Calculated properties

Calculations on Tl_Ga in SnGaAuZr [Pmmm] (substitution level 1/8) with r2SCAN meta-GGA yield a density of states within about 0.4 eV of the Fermi energy of 0.411 states/eV per atom.

Calculations on Ni_Cu in CoCu2Sr2O2S2 [I4/mmm] (substitution level 1/8) with DFT (PBEsol) yield a density of states within about 0.4 eV of the Fermi energy of 0.488 states/eV per atom, a spin polarization P close to the Fermi level of -63.97 %, a net spin magnetic moment per cell of 9.255 μ_B and a maximum local spin moment of 1.774 μ_B.

With BEEF-vdW, we obtain for Bi2SnIn2 [C2/m] (remark: doubtful) a density of states within about 0.4 eV of the Fermi energy of 0.403 states/eV per atom.

With HSE06 hybrid DFT, we obtain for N_C (site 1 of 4) in TiTa6C7 [R-3m] (N doping level: 14.3%) a density of states within about 0.4 eV of the Fermi energy of 0.272 states/eV per atom.

Calculations on Ge_Ga in Ga2NiRh3 [P4/mmm] (substitution level 1/8) with rev-vdW-DF2 yield a density of states within about 0.4 eV of the Fermi energy of 0.838 states/eV per atom, a spin polarization P close to the Fermi level of -36.62 %, a net spin magnetic moment per cell of 5.348 μ_B and a maximum local spin moment of 0.750 μ_B.

Calculations on neutral Sb_In in ordered In0.5Al0.5P0.5Sb0.5 [P3m1] (supercell of 36 atoms) with r2SCAN+SOC yield a density of states within about 0.4 eV of the Fermi energy of 0.090 states/eV per atom.

With r2SCAN meta-GGA, we obtain for Pd9TaCd2 [P4/mmm] a density of states within about 0.4 eV of the Fermi energy of 0.641 states/eV per atom.

Calculations on Te substituting for Se in PtBi2Se [R-3m] (1 in 7) with DFT (PBEsol) yield a density of states within about 0.4 eV of the Fermi energy of 0.473 states/eV per atom.

With HSE06 hybrid DFT, we obtain for TaSi6C7 [R3m] (remark: doubtful: the average over energy may be far from the value at the Fermi level itself, and can even change the other way) a density of states within about 0.4 eV of the Fermi energy of 0.114 states/eV per atom.

Calculations on neutral V_Al (site 1 of 3) in Al5Ti [Cmmm] (supercell of 36 atoms) with r2SCAN meta-GGA yield a density of states within about 0.4 eV of the Fermi energy of 0.543 states/eV per atom.

With DFT (PBEsol), we obtain for Sn2HfSc3C2 [P3m1] a density of states within about 0.4 eV of the Fermi energy of 0.331 states/eV per atom.

Calculations on Zn2Pt2Ba [I4/mmm] with TM yield a density of states within about 0.4 eV of the Fermi energy of 0.375 states/eV per atom.

With r2SCAN meta-GGA, we obtain for ordered WVS2.5Se1.5 [P3m1] a density of states within about 0.4 eV of the Fermi energy of 0.168 states/eV per atom, a spin polarization P close to the Fermi level of -43.18 % and a maximum local spin moment of 0.974 μ_B.

Calculations on neutral V_As in Ir6SrSiAs3 [P-6m2] (supercell of 33 atoms) with r2SCAN meta-GGA yield a density of states within about 0.4 eV of the Fermi energy of 0.393 states/eV per atom.

Calculations on neutral V_P (7-fold site) in AuMgP [P3m1] (supercell of 24 atoms) with PBEsol+D3(BJ) (remark: doubtful) yield a density of states within about 0.4 eV of the Fermi energy of 0.210 states/eV per atom.

With TM, we obtain for neutral V_Au in Zn4AuPtLa2 [Amm2] (supercell of 32 atoms) a density of states within about 0.4 eV of the Fermi energy of 0.587 states/eV per atom.